| compound | space group | method | remark | highest phonon wavenumber at q = 0 (without LO–TO splitting) [cm-1] |
|---|---|---|---|---|
| CsHAs₂MoO₉ | No. 14 | PBEsol | without LO-TO splitting | 2521 |
| BaCu₂FeS₄ | No. 121 | SevenNet-0 (machine-learned potential) | without LO-TO splitting | 319 |